Calculated properties

Within GGA-PBEsol, Sn6SiGeO16 (space group Immm) is found to have a formation energy of -1.82 eV/atom. Within r²SCAN, B₂GaN₃ (space group Imm2, #44) is found to have a formation energy of -0.90 eV/atom. CaGa2As2 (space group R-3m) was studied in PW91 (remark: doubtful: it includes the strain energy of another functional's geometry), where its formation energy equals -0.65 eV/atom. GeN₄Si₂ (space group P2₁/m, #11) was studied in LDA (remark: doubtful: it includes the strain energy of another functional's geometry), where its formation energy equals -1.03 eV/atom. orthorhombic GeNi₂ was studied in PET-OMat-S (machine-learned potential), where its formation energy equals -0.30 eV/atom. As measured, it has a formation enthalpy of -110.1 kJ/mol. Within LDA, a sheet of InGaSe2 (space group P-3m1) (1 layer) (remark: doubtful: it includes the strain energy of another functional's geometry) is found to have a formation energy of -0.44 eV/atom. Within GGA-PBE, AlBiO₆Sc₂ (space group R3, #146) is found to have a formation energy of -2.74 eV/atom. ordered Cd₀.₂₅Zn₀.₇₅O (space group Pm, #6) was studied in SevenNet-0 (machine-learned potential), where its formation energy equals -1.34 eV/atom. ordered Sc₀.₆Al₀.₄N (space group Immm, #71) was studied in MACE-MPA-0 (machine-learned potential), where its formation energy equals -1.56 eV/atom. ordered Mg₀.₇₅Cd₀.₂₅O (space group Pm-3m, #221) was studied in GGA-PBEsol, where its formation energy equals -2.26 eV/atom. Within RPBE, InN₄ScY₂ (space group Pmmm, #47) (remark: doubtful: it includes the strain energy of another functional's geometry) is found to have a formation energy of -1.04 eV/atom. Within GGA-PBE, CdMg₂O₈SnZn₄ (space group P1, #1) (remark: doubtful: it includes the strain energy of another functional's geometry) is found to have a formation energy of -1.57 eV/atom. Within PBE+D2, Al₇BN₈ (space group P3m1, #156) (remark: doubtful: it includes the strain energy of another functional's geometry) is found to have a formation energy of -1.40 eV/atom. GeO₈Si₂Sn (space group P1, #1) was studied in SevenNet-0 (machine-learned potential), where its formation energy equals -2.10 eV/atom. A two-dimensional crystal of 3R-MoSSe (space group R3m, #160) (1 monolayer) was studied in PBE+D3(BJ), where its formation energy equals -0.73 eV/atom. Within PET-OMat-S (machine-learned potential), AlBiNiPd (space group Pmn2₁, #31) is found to have a formation energy of -0.33 eV/atom. HfO₆SiZr (space group P1, #1) was studied in GGA-PBE (remark: doubtful: it includes the strain energy of another functional's geometry), where its formation energy equals -3.05 eV/atom. MgAl4 (space group C2/m) was studied in PET-OMAD-S (machine-learned potential), where its formation energy equals 0.02 eV/atom. CdHf₄Pt (space group C2/m, #12) was studied in r²SCAN (remark: doubtful: it includes the strain energy of another functional's geometry), where its formation energy equals -0.43 eV/atom. Within GGA-PBEsol, Ta₂W₃ (space group Fmmm, #69) is found to have a formation energy of -0.05 eV/atom. Within rSCAN, Nb₂Ru₅Ti₃ (space group P2/m, #10) (remark: doubtful: it includes the strain energy of another functional's geometry) is found to have a formation energy of -0.59 eV/atom. Within GGA-PBE, TaNO (space group C2/m) (remark: doubtful: it includes the strain energy of another functional's geometry) is found to have a formation energy of -2.04 eV/atom. A two-dimensional crystal of BiSb₃Se₃Te₃ (space group Pm, #6) (1 monolayer) was studied in PBE+D3 (remark: doubtful: it includes the strain energy of another functional's geometry), where its formation energy equals -0.15 eV/atom. Within SevenNet-l3i5 (machine-learned potential), Mg2Cd2Zn2SO5 (space group Cm) is found to have a formation energy of -1.47 eV/atom. Within GGA-PBE, Al₆As₅P (space group P31m, #157) is found to have a formation energy of -0.51 eV/atom. CuK₅Sb₂ (space group R-3m, #166) was studied in PBE+D3(BJ), where its formation energy equals -0.35 eV/atom. Within MACE-MPA-0+D3(BJ) (machine-learned potential), scheelite GeO₄Th is found to have a formation energy of -3.02 eV/atom. La₂Zn (space group I4/mcm, #140) was studied in TPSS (remark: doubtful: it includes the strain energy of another functional's geometry), where its formation energy equals -0.14 eV/atom. ordered Al₀.₅Ga₁.₅O₃ (space group R3, #146) was studied in SevenNet-0 (machine-learned potential), where its formation energy equals -2.15 eV/atom. Within GGA-PBE, AlCNbTi (space group P-6m2, #187) is found to have a formation energy of -0.69 eV/atom. A two-dimensional crystal of GeSb₂Zn (space group P-4m2, #115) (1 monolayer) was studied in vdW-DF-cx (remark: doubtful: it includes the strain energy of another functional's geometry), where its formation energy equals 0.37 eV/atom. Within GGA-PBEsol, GaSiTh (space group I-4m2, #119) is found to have a formation energy of -0.65 eV/atom.